NaCuIn₂S₄ (space group I4̄2m) by r2SCAN → formation energy -0.8 eV/atom
KSbS2 (space group C2/c) by an optimally tuned hybrid (PBE-based, with a spin-orbit correction) → theoretical excess of the least direct gap over the band gap, by the optimally tuned hybrid 0.00 eV
alpha-HfNI by a calculation of effective masses (r²SCAN on HSE06+D3's structure, without spin-orbit coupling) → mean hole mass 0.40 mₑ, density-of-states mass of the electrons 1.24 mₑ, electron mass in the lightest direction 0.29 mₑ, electrons' distance to the next band at their edge 1.65 eV, density-of-states mass of the holes 0.61 mₑ, hole mass in the lightest direction 0.17 mₑ
RbRhAs (space group P4/nmm) by phonons alone in PBEsol, at 300 K → mean free path of electrons at 300 K 8.1 nm
MnP-type NiGe by r2SCAN → share of sunlight that a flat surface absorbs 44 %, plasmonic quality −ε1/ε2 at 800 nm 0.00, reflectance at 800 nm 53 %, transmittance of daylight through a film 10 nm thick 21 %, contrast of the reflectance between polarisations at 800 nm 14 points
LaThO₂(IO₄) (space group Pc) by r²SCAN+D4 → net magnetic moment 0.0 μB/atom
KCu₂Si₂ (space group I4/mmm) by r2SCAN → net magnetic moment 0.0 μB/atom
K₂TeS₂ (space group Imm2) by r2SCAN → density 3.02 g/cm³, energy above competing phases 31 meV/atom, cohesive energy 2.92 eV/atom
ThW2O8 (space group P422) by r2SCAN → volume 14 Å³/atom
YBr₃ (space group P6₃/mcm) by HSE06 → theoretical band gap 3.8 eV
LaAg₂AlS₄ (space group I4̄2m) by r2SCAN → volume 22 Å³/atom
ScTa₂C₂N (space group P4/nmm) by r²SCAN+rVV10 → net magnetic moment 0.0 μB/atom
Mg3Zn (space group I4/mmm) by r2SCAN → net magnetic moment 0.0 μB/atom
BaPoI (space group P4/nmm) by r²SCAN+rVV10 → volume 40 Å³/atom
ScCoB₂ (space group Pnma) by r2SCAN → net magnetic moment 0.0 μB/atom
KFeSe2 (space group C2/m) by r2SCAN → mean electron effective mass 5.51 m_e
BeTe (space group F4̄3m) by r²SCAN's harmonic phonons, and in part a learned potential's expansion of a structure that it relaxed and DFT didn't → zero-point shift of the gap, with r2SCAN's phonons -82 meV, shift of the gap at 300 K from the static crystal's, with r2SCAN's phonons -128 meV, change of the gap with temperature near 300 K, with r2SCAN's phonons -0.250 meV/K
In₃Se₂Cl₅ (space group R3) by r²SCAN+rVV10 → density 4.24 g/cm³, energy above competing phases 31 meV/atom, cohesive energy 3.17 eV/atom
Ba₂BiVO₆ (space group Cmc2₁) by PBEsol → volume 18 Å³/atom
LaMg2I7 (space group C2/m) by r²SCAN+rVV10 → net magnetic moment 0.0 μB/atom
OsIrAl2 (space group Fm-3m) by PBEsol → density 13.58 g/cm³, states at Fermi level 0.45 per eV per atom
Cs2PdBr4Cl2 (space group I4/mmm) by r²SCAN+rVV10 → formation energy -1.3 eV/atom
YAl₂Si₂ (space group P3̄m1) by r²SCAN+rVV10 → net magnetic moment 0.0 μB/atom
Li₃Pd₂Pt (space group P3̄m1) by r2SCAN → resistivity at 300 K of a square wire 8 nm wide in r2SCAN 8.1 μΩ cm